Calculated properties

When RbGa3 intermetallic (I-4m2) is calculated with PBEsol (remark: doubtful: it includes the strain energy of another functional's geometry), the enthalpy of formation is -0.20 eV per atom.

When the (11-20) facet of indium gallium aluminum antimonide (In2Ga2AlSb5) (R3m) (4.5 Å thick film) is calculated with PBEsol, the E_vac − E_CBM is 3.83 eV.

We ran HSE06 on Mg4AsBr3Cl2 (P-62m) and found that its calculated largest Eg near the Fermi energy is 2.991 eV and its calculated HOMO-LUMO energy gap ΔEHL is 2.991 eV.

We ran PBEsol on a film, in (100) orientation, of zirconium oxide (ZrO2) (thickness ≈ 9 Å, Sn substituted for the outermost Zr) and found that its ionization potential (IP) is 5.63 eV.